H_i near the a-SiO2/1L-MoS2 interface, 0.4 Å inside 1L MoS2 from interface #2, 1 O neighbours at charge +1, 1 S neighbours at charge -1; TASK (remark: one site in one model; a metastable level in HSE06; includes a wider rearrangement of the stack; the same calculation in HSE06 missed its lab check); (+1/0) charge transition level above the VBM of monolayer MoS2: 1.70 eV